1. BaSrTi2O6 [Pm], (100) plane strained biaxially by -0.8%: rigid-ion Morse (force field) (remark: doubtful) energy relative to the unstrained structure 1.128 meV per atom, average in-plane stress (tensile positive) -1.845 GPa
2. In5Ga3Se6S2 [P3m1], +1.6% uniaxial strain along [0001]: PET-MAD-S 1.6+D3(BJ) (machine-learned potential) energy relative to the unstrained structure 0.785 meV per atom, uniaxial normal stress (compression negative) 0.566 GPa
3. InGaPSb [Pmm2], (100) plane strained biaxially by +1.2%: DFT (PBEsol) energy relative to the unstrained structure 2.848 meV per atom, average in-plane stress (tensile positive) 1.448 GPa
4. LiTaO3 [R-3c], uniaxially strained by -2.25% along [1-100]: SevenNet-l3i5 (machine-learned potential) energy relative to the unstrained structure 3.814 meV per atom, uniaxial normal stress (compression negative) -4.930 GPa
5. zabuyelite (Li2CO3) [C2/c], +2.4% biaxial strain in the (001) plane, other dimensions held: SevenNet-0 (machine-learned potential) energy relative to the unstrained structure 5.636 meV per atom, average in-plane stress (tensile positive) 3.455 GPa
6. ZrCl4 [P2/c], uniaxially strained by -1.5% along [010]: PBE+D3(BJ) energy relative to the unstrained structure 0.439 meV per atom, uniaxial normal stress (compression negative) -0.237 GPa
7. Th3Al2 [P4/mbm], +3% (001) biaxial strain, out-of-plane dimension fixed: PET-MAD-S 1.6 (machine-learned potential) energy relative to the unstrained structure 21.97 meV per atom, average in-plane stress (tensile positive) 4.043 GPa
8. 2H-SiC [P63mc], +0.8% biaxial strain in the (10-10) plane: PET-OMAD-S (machine-learned potential) energy relative to the unstrained structure 2.141 meV per atom, average in-plane stress (tensile positive) 4.117 GPa
9. Ge9Si7 [P3m1], (10-10) plane strained biaxially by +0.5%: Tersoff (force field) energy relative to the unstrained structure 0.593 meV per atom, average in-plane stress (tensile positive) 0.891 GPa
10. WMo2S6, two-dimensional structure, +2.4% in-plane biaxial strain: DFT (PBEsol) energy relative to the unstrained structure 16.62 meV per atom, mean in-plane stress (σxx + σyy)/2 (negative in compression) 3.878 N/m
11. GaAlSb2 [P3m1], uniaxially strained by +1.5% along [11-20]: DFT (PBEsol) energy relative to the unstrained structure 1.535 meV per atom, uniaxial normal stress (compression negative) 1.164 GPa
12. YBaCuRuO5 [P4mm], +1.6% (001) biaxial strain, out-of-plane dimension fixed: PET-OMat-S (machine-learned potential) energy relative to the unstrained structure 8.482 meV per atom, average in-plane stress (tensile positive) 6.116 GPa
13. Ga3AlP4 [R3m], (0001) plane strained biaxially by +1.2%: GFN1-xTB (tight binding) energy relative to the unstrained structure 2.929 meV per atom, average in-plane stress (tensile positive) 1.726 GPa
14. fluorite-type CoSi2 [Fm-3m], +2% biaxial strain in the (001) plane, other dimensions held: SevenNet-l3i5 (machine-learned potential) energy relative to the unstrained structure 11.19 meV per atom, average in-plane stress (tensile positive) 6.591 GPa
15. BaSrRu2O6 [Amm2], uniaxially strained by +1% along [100]: MACE-MPA-0 (machine-learned potential) energy relative to the unstrained structure 0.769 meV per atom, uniaxial normal stress (compression negative) 1.831 GPa
16. ZrTiN2 [R-3m], +3% biaxial strain in the (0001) plane: PET-OMAD-S (machine-learned potential) energy relative to the unstrained structure 22.40 meV per atom, average in-plane stress (tensile positive) 11.13 GPa
17. HfZrTi2Ge4Si4 [C2], uniaxial strain ∥ [100]: +2.4%, transverse dimensions constant: CHGNet 0.3.0 (machine-learned potential) energy relative to the unstrained structure 4.246 meV per atom, uniaxial normal stress (compression negative) 3.232 GPa
18. InGaP2 [P3m1], -4.5% biaxial strain in the (0001) plane: MACE-MPA-0+D3(BJ) (machine-learned potential) energy relative to the unstrained structure 46.97 meV per atom, average in-plane stress (tensile positive) -7.522 GPa
19. Al3AsSb2 [Imm2], (001) plane strained biaxially by +0.8%: PET-OMat-S (machine-learned potential) energy relative to the unstrained structure 0.975 meV per atom, average in-plane stress (tensile positive) 0.674 GPa
20. Pt3Pd2Ni3Si4 [Pm], uniaxially strained by +1.5% along [001]: MACE-MPA-0 (machine-learned potential) energy relative to the unstrained structure 1.374 meV per atom, uniaxial normal stress (compression negative) 2.178 GPa
21. MoReS2Te2 [Imm2], (001) plane strained biaxially by +1.2%: PET-OMAD-S (machine-learned potential) energy relative to the unstrained structure 1.745 meV per atom, average in-plane stress (tensile positive) 1.050 GPa
22. Cu2CdTiTe4 [I-42m], uniaxially strained by -1% along [110]: DFT (PBE) energy relative to the unstrained structure 0.386 meV per atom, uniaxial normal stress (compression negative) -0.394 GPa
23. Ti2TaNbRu4 [P4/mmm], uniaxially strained by -1% along [110]: DFT (PBE) energy relative to the unstrained structure 0.977 meV per atom, uniaxial normal stress (compression negative) -1.956 GPa
24. Cr3Si-type Nb3Sb, (001) plane strained biaxially by -1.6%: SevenNet-l3i5 (machine-learned potential) energy relative to the unstrained structure 8.865 meV per atom, average in-plane stress (tensile positive) -4.785 GPa